DFT results

With AM05, we obtain for La2CoNiO6 (space group R-3) (remark: doubtful) an atomic volume of 11.0 Å³ per atom.